Computed values

Compound  Symmetry  System  Theory  Remark  Result
AlNi₂Ta  P4/mmm, tetragonal  -  MS2  -  density of states within about 0.2 eV of the Fermi energy 0.688 states/eV per atom
LuMn₂Sn₂  I4/mmm, tetragonal  -  HISS  not the ground state  density of states within about 0.2 eV of the Fermi energy 0.470 states/eV per atom; maximum local spin moment 4.527 μB
AgBr₆CuIr  R3, rhombohedral  -2.4% equibiaxial strain in (0001)  r2SCAN+D3(BJ)  -  density of states within about 0.2 eV of the Fermi energy 0.675 states/eV per atom; spin polarization around the Fermi energy -79.73 %; maximum local spin moment 0.394 μB; energy difference ΔE with respect to the unstrained lattice 7.766 meV atom⁻¹; average in-plane stress (σxx + σyy)/2 (tensile > 0) -2.108 GPa
CHf₆N₂  P3̄1m, trigonal  -  DFT-HSE06  -  density of states within about 0.2 eV of the Fermi energy 0.587 states/eV per atom
Cu3In2Bi  Amm2  at 5 GPa  DFT-PBEsol  -  density of states within about 0.2 eV of the Fermi energy 0.326 states/eV per atom
V7Cu  I4/mmm  -  r2SCAN+rVV10  -  density of states within about 0.2 eV of the Fermi energy 1.123 states/eV per atom
D022 NbNi₃  -  -  DFT-PBEsol  -  density of states within about 0.2 eV of the Fermi energy 0.413 states/eV per atom; ⟨vF⟩ 4.066 10⁵ m/s
Ti2WRu3Si3  Amm2  -  DFT (LDA)  -  density of states within about 0.2 eV of the Fermi energy 0.705 states/eV per atom
BiCdPb₃  P2₁/m, monoclinic  -  DFT-PBEsol  -  density of states within about 0.2 eV of the Fermi energy 0.467 states/eV per atom
Co₃Ni  P6₃/mmc, hexagonal  -0.8% uniaxial strain parallel to [11̄00]  DFT-r2SCAN  -  density of states within about 0.2 eV of the Fermi energy 0.546 states/eV per atom; spin polarization around the Fermi energy -55.38 %; maximum local spin moment 1.846 μB
Co₅MoPtTa  P4/mmm, tetragonal  -  DFT-PBEsol  -  density of states within about 0.2 eV of the Fermi energy 0.735 states/eV per atom; spin polarization around the Fermi energy -14.34 %; Hill-averaged shear modulus GH 150.3 GPa; Young's modulus E in the Hill approximation 382.3 GPa; C11 433.6 GPa; C12 209.5 GPa
FeGe₂Mg₆  P6̄2m, hexagonal  -3% equibiaxial strain in (112̄0)  DFT-PBEsol  -  density of states within about 0.2 eV of the Fermi energy 0.345 states/eV per atom; spin polarization around the Fermi energy -6.17 %; maximum local spin moment 1.803 μB; energy difference ΔE with respect to the unstrained lattice 14.04 meV atom⁻¹; average in-plane stress (σxx + σyy)/2 (tensile > 0) -4.357 GPa
TaCr8  I4/mmm  -  DFT (LDA)  -  density of states within about 0.2 eV of the Fermi energy 0.641 states/eV per atom
AgAuTi  I4mm, tetragonal  at the lattice parameters of ScAuAg  DFT (LDA)  -  density of states within about 0.2 eV of the Fermi energy 0.823 states/eV per atom; ⟨vF⟩ 1.549 10⁵ m/s; spin polarization around the Fermi energy 13.33 %; maximum local spin moment 0.188 μB
Pd₅Pt  P6̄2m, hexagonal  -  DFT (LDA)  -  density of states within about 0.2 eV of the Fermi energy 2.266 states/eV per atom
Nb2Co3Al  P4/mmm  +3% biaxial strain in the (110) plane  DFT-r2SCAN  -  density of states within about 0.2 eV of the Fermi energy 0.837 states/eV per atom; energy difference ΔE with respect to the unstrained lattice 17.58 meV atom⁻¹; average in-plane stress (σxx + σyy)/2 (tensile > 0) 7.153 GPa
Ni₂PdPt₂Ru  P4/mmm, tetragonal  +2% equibiaxial strain in (001)  DFT-r2SCAN  doubtful  density of states within about 0.2 eV of the Fermi energy 1.268 states/eV per atom; spin polarization around the Fermi energy -58.04 %; maximum local spin moment 0.817 μB
Pt6SiSb  P4/mmm  -  DFT-r2SCAN  -  density of states within about 0.2 eV of the Fermi energy 0.582 states/eV per atom
Nb₂PtSe₆  C2/m, monoclinic  -1.6% equibiaxial strain in (010)  GFN1-xTB (tight binding)  -  density of states within about 0.2 eV of the Fermi energy 0.449 states/eV per atom
IrCo3Pt  R3m  -  DFT-PBEsol  doubtful  density of states within about 0.2 eV of the Fermi energy 1.250 states/eV per atom
infinite-layer CuO₂Sr  P4/mmm, tetragonal  -2.4% equibiaxial strain in (100)  DFT (LDA)  -  density of states within about 0.2 eV of the Fermi energy 0.175 states/eV per atom; ⟨vF⟩ 6.778 10⁵ m/s; energy difference ΔE with respect to the unstrained lattice 12.37 meV atom⁻¹; average in-plane stress (σxx + σyy)/2 (tensile > 0) -6.677 GPa
HfSe₃  P2₁/m, monoclinic  -3% equibiaxial strain in (001)  r2SCAN+D3(BJ)  -  density of states within about 0.2 eV of the Fermi energy 0.086 states/eV per atom; energy difference ΔE with respect to the unstrained lattice 19.76 meV atom⁻¹; average in-plane stress (σxx + σyy)/2 (tensile > 0) -4.663 GPa
PtIn4  Im-3m  -  DFT-HSE06  doubtful  density of states within about 0.2 eV of the Fermi energy 0.481 states/eV per atom
GaNi₂Ti  P4/mmm, tetragonal  +0.8% equibiaxial strain in (001)  DFT-r2SCAN  -  density of states within about 0.2 eV of the Fermi energy 0.753 states/eV per atom; ⟨vF⟩ 2.718 10⁵ m/s; energy difference ΔE with respect to the unstrained lattice 1.104 meV atom⁻¹; average in-plane stress (σxx + σyy)/2 (tensile > 0) 1.836 GPa